Formula  Symmetry  System  Method  Remark  Computed bandgap energy [eV]
Si$_{7}$C  Pmm2, No. 25  uniaxially strained by +2.4% along [010]  r2SCAN  -  0.0
Pd3Si2  R-3m  +2.4% biaxial strain in the (0001) plane, other dimensions held  HSE06  -  0.0
La$_{2}$InSbTe$_{6}$  Cm, No. 8  -  B3LYP  -  1.3
Sc$_{3}$ZnO  Pm$\bar{3}$m, No. 221  -  AM05  -  0.0
Sc$_{2}$GaAlN$_{4}$  P2/m, No. 10  under uniaxial strain of +2% in the [100] direction, other dimensions fixed  B3PW91  doubtful: the step to a band edge, which was taken from another method's bands, may not hold here  2.7
ordered Sr0.5Ca0.5YAu2Zn2  #12  ε_biax = +2.4% in the (001) plane, all other strains zero  HSE06  -  0.0
ZrSn$_{2}$S$_{4}$Se$_{2}$  P3m1, No. 156  -  B1WC  -  1.4
SnSiO$_{4}$  Cmmm, No. 65  +4.5% shear, axes [001] and [010]  HSE06  -  4.1